Calculated properties

We ran DD-PBE0 on HSE06 geometries on Au on Ga's site in zinc-blende GaAs [F-43m] (charge +1, spin 3/2, about C3v symmetry, nucleus: As with 4 Ga at 2.45 to 2.46 Å, 6.17 Å from the atom with the most spin, mean of 3 alike) (remark: the ground state is unsure; the isotropic part lacks core polarization) and found that its isotropic hyperfine coupling to arsenic-75 is 8.54 MHz and its axial component T of the As-75 hyperfine tensor (A∥ = a_iso + 2T) is 4.58 MHz.